When Rh (No. 225) is calculated with SCAN, the density of states within about 0.2 eV of the Fermi level is 1.210 states/eV per atom and the mean Fermi velocity is 6.454 10⁵ m/s.

When Sc4YN5 (No. 12) is calculated with DFT-PBEsol (remark: doubtful: it includes the strain energy of another functional's geometry), the energy of formation is -2.0 eV per atom.